An O vacancy with added H (charge +1; 1.3 Å into the Si from the interface; nearest its centre are Si at 0.9 Å, H at 1.1 Å and O at 1.9 Å) in a stack of SiO2/Si(001) stack (structure 2) was studied in PBEsol on HSE06 geometries (remark: atoms' shifts narrowly missed their lab check; one small model of the interface), where its defect-induced Si 2p BE shift in the initial-state approximation (one atom, 0.9 Å from the defect center) equals 0.88 eV, its defect-induced O 1s BE shift in the initial-state approximation (one atom, 1.9 Å from the defect center) equals 0.87 eV, its defect-induced Si 2p BE shift in the initial-state approximation (one atom, 2.3 Å from the defect center) equals 0.13 eV, its defect-induced Si 2p BE shift in the initial-state approximation (one atom, 2.7 Å from the defect center) equals 0.93 eV, its defect-induced Si 2p XPS binding energy shift in the initial-state approximation for an atom located 3.1 Å from the center of the defect, ranked 3rd of the 3 types there in descending order of value equals 0.43 eV and its defect-induced Si 2p BE shift without final-state effects (one atom 3.1 Å from the defect center, 2nd highest signed value of the 3 site types there) equals 0.53 eV.
Within PBEsol on HSE06 geometries, a Si dangling bond (backed by three N) (charge -1; 2.3 Å into the amorphous Si3N4 from the interface; nearest its centre are Si at 0.0 Å, N at 1.9 Å and N at 1.9 Å) in a stack of SiO2 on the Si3N4 substrate in model 2 (remark: atoms' shifts narrowly missed their lab check; one small model of the interface) is found to have a defect-induced Si 2p BE shift in the initial-state approximation (one atom, 0.0 Å from the defect center) of -1.79 eV, a defect-induced initial-state N 1s binding-energy shift for one atom 1.9 Å from the defect center (lower-valued of 2 site types at that distance) of -1.21 eV, a defect-induced N 1s core-level binding energy shift (initial-state approximation, single atom at 1.9 Å from the defect centre, higher-valued of 2 groups there) of -1.07 eV, a defect-induced N 1s BE shift in the initial-state approximation (one atom, 2.0 Å from the defect center) of -1.18 eV, a defect-induced Si 2p BE shift in the initial-state approximation (one atom, 3.0 Å from the defect center) of -0.70 eV and a defect-induced initial-state Si 2p binding-energy shift averaged over 4 atoms 3.1 Å from the defect center of -0.80 eV.
A Si dangling bond (backed by two Si and one O) (charge 0; spin moment 1 μB; 0.6 Å into the Si from the Si/SiO2 interface at the channel's upper face; nearest its centre are Si at 0.0 Å, O at 1.7 Å and Si at 2.3 Å) in a stack of HfO2/SiO2 on Si(001) (model 2) was studied in PBEsol on HSE06 geometries (remark: atoms' shifts narrowly missed their lab check; one small model of the interface), where its defect-induced Si 2p BE shift in the initial-state approximation (one atom, 0.0 Å from the defect center) equals 0.09 eV, its defect-induced O 1s BE shift in the initial-state approximation (one atom, 1.7 Å from the defect center) equals 0.08 eV, its defect-induced initial-state Si 2p binding-energy shift averaged over 2 atoms 2.3 Å from the defect center equals 0.06 eV, its defect-induced Si 2p BE shift in the initial-state approximation (one atom, 3.2 Å from the defect center) equals 0.02 eV, its defect-induced Si 2p BE shift in the initial-state approximation (one atom, 3.6 Å from the defect center) equals 0.02 eV and its defect-induced Si 2p BE shift in the initial-state approximation (one atom, 3.7 Å from the defect center) equals 0.01 eV.